Calculated properties

DFT (r2SCAN) gives Fe12ZnN4 in Im-3 an E(lowest collinear) − E(noncollinear) of 0.0 meV per magnetic atom, a frozen-geometry noncollinear (NCL) energy gain of 0.0 meV per magnetic atom, an energy lowering from the most stable planar or collinear to a non-coplanar spin structure of 0.0 meV per magnetic atom, a stabilisation energy of the lowest-energy order found (collinear or non-collinear) with respect to the candidate's own magnetic order of 0.0 meV per magnetic atom, a net magnetization per magnetic atom after relaxation of the spin directions of 0.97 Bohr magnetons and a magnetization allowing for noncollinear spins of 0.73 T. DFT (LDA) gives MnNaGe in P4/nmm an E(lowest collinear) − E(noncollinear) of 43.8 meV per magnetic atom, a frozen-geometry noncollinear (NCL) energy gain of 43.8 meV per magnetic atom, an energy lowering from the most stable planar or collinear to a non-coplanar spin structure of 0.0 meV per magnetic atom, a stabilisation energy of the lowest-energy order found (collinear or non-collinear) with respect to the candidate's own magnetic order of 50.8 meV per magnetic atom, a spin-spin angle θij of the nearest noncollinear pair of 106 deg and a net magnetization per magnetic atom after relaxation of the spin directions of 0.00 Bohr magnetons.